Calculations on gaseous AsHMe2 (name: dimethylarsine) with binary-encounter-Bethe (BEB) theory on Hartree-Fock orbitals with an ωB97M-V threshold (remark: this method missed its lab check) yield a maximum total ionisation cross section by electron impact of 10.4 Å².
With binary-encounter-Bethe (BEB) theory on Hartree-Fock orbitals with an ωB97M-V threshold, we obtain for gaseous InCl(NH2)2 (name: diamidochloroindium) (remark: this method missed its lab check) a maximum total ionisation cross section by electron impact of 11.9 Å².
Calculations on gaseous ZnEt(iBu) (name: ethyl(isobutyl)zinc) with binary-encounter-Bethe (BEB) theory on G0W0 levels//ωB97X-D3(BJ) (remark: this method missed its lab check) yield a maximum total ionisation cross section by electron impact of 21.1 Å².
Calculations on gaseous MnH2 (name: manganese dihydride) with binary-encounter-Bethe (BEB) theory on G0W0 levels//ωB97X-D3(BJ) (remark: not checked against measurements) yield a maximum total ionisation cross section by electron impact of 4.93 Å² and an E(σ_max) for electron-impact ionization of 68 eV.
With binary-encounter-Bethe (BEB) theory on G0W0 levels//ωB97X-D3(BJ), we obtain for gaseous Mo(CO)3(NH3) (name: amminetricarbonylmolybdenum) (remark: not checked against measurements) a maximum total ionisation cross section by electron impact of 20.2 Å² and an E(σ_max) for electron-impact ionization of 78 eV.
With binary-encounter-Bethe (BEB) theory on G0W0 levels//ωB97X-D3(BJ), we obtain for gaseous Ti(vinyl)(NMe2)3 (name: tris(dimethylamido)(vinyl)titanium) (remark: not checked against measurements) a maximum total ionisation cross section by electron impact of 36.6 Å² and an E(σ_max) for electron-impact ionization of 72 eV.
Calculations on gaseous GaCl2(SMe) (name: dichloro(methanethiolato)gallium) with binary-encounter-Bethe (BEB) theory on Hartree-Fock orbitals with an ωB97M-V threshold (remark: this method missed its lab check) yield a maximum total ionisation cross section by electron impact of 14.8 Å².
Calculations on gaseous GaOF (name: fluorooxogallium) with binary-encounter-Bethe (BEB) theory on Hartree-Fock orbitals with an ωB97M-V threshold (remark: this method missed its lab check) yield a maximum total ionisation cross section by electron impact of 5.48 Å².
With binary-encounter-Bethe (BEB) theory on G0W0 levels//ωB97X-D3(BJ), we obtain for gaseous Ir(cod) (name: (1,5-cyclooctadiene)iridium) (remark: not checked against measurements) a maximum total ionisation cross section by electron impact of 32.0 Å² and an E(σ_max) for electron-impact ionization of 68 eV.
With binary-encounter-Bethe (BEB) theory on Hartree-Fock orbitals with an ωB97M-V threshold, we obtain for gaseous Mg(CF3)Cl (name: chloro(trifluoromethyl)magnesium) (remark: this method missed its lab check) a maximum total ionisation cross section by electron impact of 9.49 Å².
Calculations on gaseous Ni(CO)2(NH3) (name: amminedicarbonylnickel) with binary-encounter-Bethe (BEB) theory on G0W0 levels//ωB97X-D3(BJ) (remark: not checked against measurements) yield a maximum total ionisation cross section by electron impact of 14.6 Å² and an E(σ_max) for electron-impact ionization of 98 eV.
With binary-encounter-Bethe (BEB) theory on G0W0 levels//ωB97X-D3(BJ), we obtain for gaseous WF4(OH) (name: tetrafluoro(hydroxo)tungsten) (remark: not checked against measurements) a maximum total ionisation cross section by electron impact of 10.9 Å² and an E(σ_max) for electron-impact ionization of 109 eV.
With binary-encounter-Bethe (BEB) theory on G0W0 levels//ωB97X-D3(BJ), we obtain for gaseous C4H2 (name: butadiyne) (remark: this method missed its lab check) a maximum total ionisation cross section by electron impact of 8.30 Å².
Calculations on gaseous InMeF (name: fluoro(methyl)indium) with binary-encounter-Bethe (BEB) theory on G0W0 levels//ωB97X-D3(BJ) (remark: this method missed its lab check) yield a maximum total ionisation cross section by electron impact of 8.80 Å².
With binary-encounter-Bethe (BEB) theory on G0W0 levels//ωB97X-D3(BJ), we obtain for gaseous tfac (name: the neutral radical of the trifluoroacetylacetonato ligand) (remark: this method missed its lab check) a maximum total ionisation cross section by electron impact of 15.9 Å².
Calculations on gaseous Sb(NMe2)3 (name: tris(dimethylamido)antimony) with binary-encounter-Bethe (BEB) theory on Hartree-Fock orbitals with an ωB97M-V threshold (remark: this method missed its lab check) yield a maximum total ionisation cross section by electron impact of 27.6 Å².
With binary-encounter-Bethe (BEB) theory on G0W0 levels//ωB97X-D3(BJ), we obtain for gaseous ZnMe2 (name: dimethylzinc) (remark: this method missed its lab check) a maximum total ionisation cross section by electron impact of 9.72 Å².
Calculations on gaseous Zn(OtBu) (name: (tert-butoxo)zinc) with binary-encounter-Bethe (BEB) theory on G0W0 levels//ωB97X-D3(BJ) (remark: this method missed its lab check) yield a maximum total ionisation cross section by electron impact of 16.7 Å².
Calculations on gaseous InMe(iPr) (name: isopropyl(methyl)indium) with binary-encounter-Bethe (BEB) theory on G0W0 levels//ωB97X-D3(BJ) (remark: this method missed its lab check) yield a maximum total ionisation cross section by electron impact of 17.6 Å².
Calculations on gaseous AsHPh (name: hydrido(phenyl)arsenic) with binary-encounter-Bethe (BEB) theory on Hartree-Fock orbitals with an ωB97M-V threshold (remark: this method missed its lab check) yield a maximum total ionisation cross section by electron impact of 16.5 Å².
With binary-encounter-Bethe (BEB) theory on Hartree-Fock orbitals with an ωB97M-V threshold, we obtain for gaseous Cr(CO)5(N2) (name: pentacarbonyl(dinitrogen)chromium) (remark: not checked against measurements; its ionization threshold is unsure) a maximum total ionisation cross section by electron impact of 18.8 Å² and an E(σ_max) for electron-impact ionization of 100 eV.
With binary-encounter-Bethe (BEB) theory on G0W0 levels//ωB97X-D3(BJ), we obtain for gaseous SiH3(nBu) (name: butylsilane) (remark: this method missed its lab check) a maximum total ionisation cross section by electron impact of 16.3 Å².
With binary-encounter-Bethe (BEB) theory on G0W0 levels//ωB97X-D3(BJ), we obtain for gaseous Si(OMe)2(OtBu) (name: (tert-butoxo)dimethoxosilicon) (remark: this method missed its lab check) a maximum total ionisation cross section by electron impact of 25.9 Å².
Calculations on gaseous SnEt2Cl2 (name: dichlorodiethyltin) with binary-encounter-Bethe (BEB) theory on Hartree-Fock orbitals with an ωB97M-V threshold (remark: this method missed its lab check) yield a maximum total ionisation cross section by electron impact of 20.5 Å².